First-principles data

formula & system & method & remark & energy relative to the monoclinic phase [meV per formula unit] \\
\hline
t-phase (P42/nmc) ZrO₂ with 12.5% Si substitution on the cation sublattice in a clustered, adjacent-site configuration & Zr₂₈Si₄O₆₄ periodic cell, no epitaxial constraint, relaxed lattice & r2SCAN & the same calculation in r2SCAN+rVV10 missed its lab check; the monoclinic phase is strongly distorted; the tetragonal cell is distorted, and is tetragonal only on average & -22.3 \\
antipolar orthorhombic (Pbca) Hf₀.₅Zr₀.₅O₂ co-doped with 9.38 cat.% Al and 9.38 cat.% P & zero external stress, random alloy modelled by one Hf₁₃Zr₁₃Al₃P₃O₆₄ SQS & PBEsol & not checked against measurements & 151.1 \\
HfO₂ + 12.5 at.% Si (cation basis), orthorhombic Pbca, antipolar & zero external stress, random alloy modelled by one Hf₂₈Si₄O₆₄ SQS & r2SCAN & not checked against measurements; the monoclinic phase is strongly distorted & 135.8 \\
tetragonal (P42/nmc) Hf0.5Zr0.5O2 with Si on 18.8% of the cation sites & stress-free, one quasi-random Hf13Zr13Si6O64 cell & LDA & the same calculation in r2SCAN+rVV10 missed its lab check; the monoclinic phase is strongly distorted; the tetragonal cell is distorted, and is tetragonal only on average & -34.9 \\